Computed values

* CoPd4In3 (#10), -0.8% (001) biaxial strain: r2SCAN magnetization M 0.00 Bohr magnetons per atom
* LiAg2NiO3 (#1): PBE+U magnetization M 0.14 Bohr magnetons per atom
* Mn3Ge (#221), uniaxially strained by -1.5% along [001]: TM magnetization M 1.32 Bohr magnetons per atom; vs expt.: unstrained Mn3Ge (D0_22, I4/mmm): saturation moment per atom = 0.23 μB (298 K, composition Mn3.4Ge)
* UFe2P2 (#129): r2SCAN (remark: doubtful: the cell isn't fully relaxed) magnetization M 0.66 Bohr magnetons per atom
* CsCl-type cobalt monosilicide, ferromagnetic (110) planes stacked antiferromagnetically: PBEsol magnetization M 0.00 Bohr magnetons per atom
* Co2Ni3Pt5Cu6 (#1), P1 ordering, 59% unlike pairs: r2SCAN magnetization M 0.48 Bohr magnetons per atom
* Ta3Mn7FeAl (#156): AM05 magnetization M 0.24 Bohr magnetons per atom
* Sc3CoIn2 (#123), under 10 GPa: r2SCAN magnetization M 0.06 Bohr magnetons per atom